{"formula": "formation of IrH2(OH)(CO)3 from IrH(CO)3 and H2O by gas-phase oxidative addition", "xc": "transition-state theory with Eckart tunneling on ωB97M-V//ωB97X-D3(BJ)", "remark": "this method missed its lab check on rates; may be far slower at low pressure", "log10 of the reaction probability per collision (100 °C, high-pressure limit)": -22.7, "log10 of the reaction probability per collision (200 °C, high-pressure limit)": -18.9, "log10 of the reaction probability per collision (300 °C, high-pressure limit)": -16.4, "log10 of the reaction probability per collision (400 °C, high-pressure limit)": -14.6}
{"formula": "pair of neutral Be and C atoms in vacuum", "case": "lowest-energy state found, μ > 0 for C(δ+) polarity", "xc": "scalar-relativistic r2SCAN", "dipole moment (1.2 Å apart) [D]": -4.11, "dipole moment (1.3 Å apart) [D]": 0.90, "dipole moment (1.4 Å apart) [D]": 0.65}
{"formula": "Si(100)-(2×1), with one OH and one H on each dimer, and every OH on the same side of the row", "case": "C atom (in a molecule with no bond to the surface; bonded to H and 2 O) of intact adsorbed HCOOH, coverage 0.85 per nm²", "xc": "r2SCAN ΔSCF on r2SCAN+rVV10 geometries", "remark": "at best metastable, as a reacted form is lower; less sure, as electrons probably drifted into a level that the hole pulls down; a charge-transfer final state, so the main line may lie higher", "core-level C 1s binding energy (from the vacuum level of the adsorbate-free surface, calibrated to one measured line) [eV]": 292.78}
{"formula": "β-Si3N4", "sg": "P63/m", "case": "interstitial Ti, net spin 1 μB at charge -1 and 0 μB at charge -2", "xc": "r²SCAN", "remark": "one charge is never the lowest (negative U); from an extrapolated curve; such barriers missed their lab check, and real ones can be far lower", "classical capture barrier from the configuration-coordinate curves (hole capture at charge -2) [eV]": 2.19}